compound, space group, system, method, result
orthorhombic ordered In0.8Al0.2P0.2Sb0.8(100) slab, #44, d_slab = 8.9 Å, hybrid DFT (HSE06), γ_surf 0.41 J/m^2
tetragonal intermetallic CoPt4Ni4, #139, "silver substituting for nickel (Ag_Ni), 1 out of 12", DFT (r2SCAN), a 8.016 Å; c-axis length 3.715 Å; avg. dopant–NN distance (12 neighbors) 2.704 Å; lattice volume change on a per-atom basis 1.923 %
tetragonal intermetallic WMo2Al, #131, -, LAK, density of states N(E) averaged over approximately E_F ± 0.4 eV 0.401 states/eV per atom
rhombohedral manganese germanide (Mn3Ge2), #166, -, DFT-PBEsol, density of states N(E) averaged over approximately E_F ± 0.4 eV 0.979 states/eV per atom; spin polarisation near the Fermi level 42.12 %; max. atomic spin moment m_s 1.035 Bohr magnetons